Compound	System	Functional	Remark	Result
O vacancy with 2 added H atoms near the amorphous La₂O₃/amorphous SiO₂ interface	distance from interface 1 into the amorphous La₂O₃: 1.8 Å	TASK	one site in one model; a metastable level in HSE06; the passivant doesn't stay bonded at the defect; the defect moves or rebonds away from this site; includes a wider rearrangement of the stack; an unsure charge correction; its depth differs with its charge; the same calculation in HSE06 missed its lab check	transition level above valence band of amorphous La2O3 (+4/+3) 3.46 eV
oxygen vacancy (V_O) close to the interface between amorphous La₂O₃ and amorphous HfO₂	distance to interface 1 = 4.3 Å, in a-HfO₂, Hf coordination number 3	HISS	one site in one model; a nearby site is lower; a lower state of another sort isn't counted; includes a wider rearrangement of the stack; a lower structure may be missing; the same calculation in HSE06 missed its lab check	transition level above valence band of amorphous La2O3 (+2/+1) 2.99 eV